Simulation summary

Calculations on Li2Al2SiS6 [Cc] with HSE06 yield an Al-site bond length averaged over the 4 nearest neighbours of 2.281 Å. With r2SCAN, we obtain for In6AlAsP2Sb4 [Cm] an Al-site bond length averaged over the 4 nearest neighbours of 2.557 Å. Calculations on AlTe [C2/m] with r2SCAN+D3(BJ) yield an Al-site bond length averaged over the 4 nearest neighbours of 2.641 Å. Calculations on ordered AlSe0.5S0.5 [P21/m] with r2SCAN+D3(BJ) yield an Al-site bond length averaged over the 4 nearest neighbours of 2.423 Å. With r2SCAN, we obtain for Al7P6Sb [Cm] an Al-site bond length averaged over the 4 nearest neighbours of 2.414 Å. Calculations on KAlSe2 [C2/c] with PBEsol yield an Al-site bond length averaged over the 4 nearest neighbours of 2.402 Å. Calculations on In2AlPAs2 [Pm] with r2SCAN yield an Al-site bond length averaged over the 4 nearest neighbours of 2.479 Å. Calculations on Al2SSe2 [Cc] with PBEsol yield an Al-site bond length averaged over the 4 nearest neighbours of 2.375 Å.